Simulation summary

When CaPd (Pm-3m) is measured, a = 3.518 Å (cP2). CsCl-type CaPd (Pm-3m, cubic) was studied in r2SCAN meta-GGA, where its lattice constant a equals 3.510 Å, its density equals 5.628 g/cm³, its mean distance to the nearest neighbour equals 3.039 Å and its mean distance from Ca to its 8 nearest neighbours equals 3.039 Å.

Within r2SCAN meta-GGA, MgHg2Zn3Te6 (P3m1) is found to have a hole mass (harmonic mean over directions) of 0.221 m_e.